Simulation summary

OH-terminated amorphous HfO2 (6.7 OH nm⁻²), (diethylamino)trimethylsilane adsorbed, 1.19 nm² supercell | transition-state theory on r2SCAN+rVV10 (remark: not checked against measurements; one patch of a glass that a learned potential made) | Arrhenius activation energy of molecular desorption (250 °C) 1.00 eV | log10 of the prefactor of molecular desorption in s⁻¹ (250 °C) 19.1 | log10 of the rate constant of molecular desorption in s⁻¹ (150 °C) 7.2 | log10 of the rate constant of molecular desorption in s⁻¹ (250 °C) 9.5 | log10 of the rate constant of molecular desorption in s⁻¹ (350 °C) 11.1 | log10 of the rate constant of molecular desorption in s⁻¹ (450 °C) 12.1
silanol-terminated α-quartz SiO2(0001) slab (geminal SiOH: 9.7 nm⁻²), N atom (in C12H31N4W; bonded to C and W; N-C 1.43 Å, N-W 1.76 Å) of reacted W(NtBu)2(NMe2)2 (turned into C12H31N4W (with H from the slab, on O)), adsorption density 0.70 nm⁻² | PBEsol ΔSCF on r2SCAN+rVV10 geometries (remark: its lab check passed, but had no case like this; other products may be lower) | core-level N 1s binding energy (from the vacuum level of the adsorbate-free surface, calibrated to one measured line) 402.22 eV
gaseous RuFCl, name: chlorofluororuthenium | binary-encounter-Bethe (BEB) theory on Hartree-Fock orbitals with an ωB97M-V threshold (remark: not checked against measurements; Hartree-Fock's electronic state may differ from DFT's) | total electron-impact ionization cross section at 100 eV 8.25 Å² | total electron-impact ionization cross section at 200 eV 6.94 Å² | total electron-impact ionization cross section at 500 eV 4.29 Å² | total electron-impact ionization cross section at 1000 eV 2.66 Å²
MgCp2 adsorbed on a free monolayer of MoS2, adsorbed as the whole molecule, 0.72 per square nanometre | RPBE-D3//r2SCAN+rVV10 (remark: not checked against measurements) | adsorption energy (negative if bound) -0.49 eV
wurtzite zinc oxide (P6_3mc), sulfur at the oxygen position paired with a vacant zinc site, charge state -2 | DFT (r2SCAN) | Bader charge of Zn (mean over 2 atoms 3.9 Å from the defect's centre) 1.27 e | Bader charge of O (one atom 5.0 Å from the defect's centre) -1.28 e
fcc Rh(100) capped with a thin melt-quenched Si3N4 layer, 48×10¹⁸ atoms/m² layer, arithmetic mean of 2 samples, lateral supercell area 116 Å² | PBEsol + Boltzmann transport (remark: the same calculation in r2SCAN missed its lab check; a learned potential made the layer) | diffuseness 1 - p of electron scattering (share of drift momentum lost, 0 if specular) 0.845 | added resistivity times thickness per surface of a thick film 5.67 μΩ cm nm
bixbyite indium oxide, chromium at the indium position, In site surrounded by 6 O atoms averaging 2.19 Å away, m_tot(q = +1) = 2 μB, m_tot(q = 0) = 3 μB, q = 0 not in its ground-state configuration | HISS (remark: such values missed their lab check) | relaxation energy (charge +1, from the geometry of charge 0) 1.14 eV | Huang Rhys factor (charge +1, from the geometry of charge 0) 22 | effective phonon energy (charge +1, along the +1/0 configuration coordinate) 48 meV | relaxation energy (charge 0, from the geometry of charge +1) 1.28 eV | Huang Rhys factor (charge 0, from the geometry of charge +1) 27 | effective phonon energy (charge 0, along the +1/0 configuration coordinate) 45 meV
4H-silicon carbide, antisite carbon on the silicon sublattice paired with phosphorus at the silicon position, 4H polytype, charge +1, on the Si site with 4 C at 1.88 to 1.89 Å, atom: C with 4 C at 1.66 to 1.72 Å, part of the defect | PBEsol ΔSCF on r2SCAN geometries (remark: such values missed their lab check) | core-level C 1s binding-energy shift (relative to the mean over C's sites in the perfect crystal) 3.74 eV
clean NiSi(010) (Pnma setting, b the shortest axis), C atom (bonded to 3 H and N) of intact adsorbed HNEtMe, adsorption density 0.89 nm⁻² | r2SCAN ΔSCF on r2SCAN+rVV10 geometries (remark: its lab check passed, but had no case like this; the thin slab distorts; the surface is metastable, as it has a lower form) | core-level C 1s binding energy (from the Fermi level, calibrated to one measured line) 286.43 eV
SiH3Cl adsorbed on hydroxylated α-Al2O3(0001) with 15.3 × 10¹⁴ bridging OH per cm², adsorbed as the whole molecule, 0.73 per square nanometre | ωB97M-V//r2SCAN+rVV10 (remark: not checked against measurements) | adsorption energy (negative if bound) -0.49 eV
a-InGaZnO4 model prepared by cooling at 270 K/ps, Ga atom (neighbours O at 1.87, 1.90 and 1.91 Å; nearest metal Zn at 2.81 Å; 1.32 Å from the defect) with the most spin in its sphere at an O vacancy (charge +1; the missing O was bonded to 2 In and 1 Ga; nearest metals Ga at 1.3 Å, In at 2.3 Å, In at 3.0 Å, Zn at 3.1 Å and Zn at 3.6 Å) | DFT (r2SCAN) (remark: not checked against measurements; a learned potential made the glass; it may ionize in a larger cell; this method's Ga and In couplings were 30 to 70% too small in two measured radicals; the isotropic part lacks core polarization; this form is never the stable one in HSE06) | isotropic ⁶⁹Ga hyperfine coupling 2917 MHz | principal ⁶⁹Ga hyperfine value (smallest in size) 2849 MHz | principal ⁶⁹Ga hyperfine value (middle in size) 2853 MHz | principal ⁶⁹Ga hyperfine value (largest in size) 3050 MHz
gas-phase dissociative ionization e⁻ + RuCpH → RuH⁺ + Cp + 2 e⁻ | ωB97M-V//ωB97X-D3(BJ) (remark: not checked against measurements; a ground state's spin is unsure) | thermochemical threshold energy at 0 K 11.98 eV
amorphous indium zinc oxide with an atomic In:Zn ratio of 1:1, O atom (bonded to 1 In and 3 Zn at 1.93 to 2.18 Å) (the higher in coupling of 2 such), pristine structure from quench run 2 | r2SCAN with semicore states (remark: such values missed their lab check; a learned potential made the glass; the sign means little, as η is near 1) | quadrupole coupling C_Q of ¹⁷O -1.96 MHz
freestanding (100)-oriented rutile TiO2 (P42/mnm) film 6 cation layers thick, 2×2 lateral supercell (A = 54 Å²), top and bottom surfaces each carrying 1 H2O | r2SCAN+rVV10 (remark: not checked against measurements) | mean cation Bader charge in cation layer 1 (counted from the surface, mean of both faces) 2.29 e | mean cation Bader charge in cation layer 2 (counted from the surface, mean of both faces) 2.35 e | mean cation Bader charge in cation layer 3 (counted from the surface, mean of both faces) 2.36 e
beta-silicon nitride, tantalum at the silicon position, charge state +1, free-carrier scattering neglected, defect concentration 1 × 10²⁰ cm⁻³, directionally averaged | PBEsol (partly with r2SCAN force constants) + T-matrix and Boltzmann transport (remark: the same calculation in r2SCAN missed its lab check on dopants that give free carriers; the defect's scattering is probably a little low; this method makes the pure crystal's conductivity far too high) | lattice thermal conductivity at 300 K (free paths limited by boundaries to 20 nm) 16.2 W/(m K) | lattice thermal conductivity at 300 K (free paths limited by boundaries to 100 nm) 27.3 W/(m K) | lattice thermal conductivity at 300 K (free paths limited by boundaries to 1000 nm) 37.1 W/(m K)
corundum-type gallium oxide, carbon at the oxygen position, charge state +4, off-site C (interstitial–vacancy-like), free-carrier scattering neglected, defect concentration 1×10²⁰ cm⁻³, directionally averaged | r2SCAN + T-matrix and Boltzmann transport (remark: this method missed its lab check on dopants that give free carriers; the defect's scattering is probably a little low) | lattice thermal conductivity at 300 K (free paths limited by boundaries to 20 nm) 4.35 W/(m K) | lattice thermal conductivity at 300 K (free paths limited by boundaries to 100 nm) 5.81 W/(m K) | lattice thermal conductivity at 300 K (free paths limited by boundaries to 1000 nm) 8.03 W/(m K)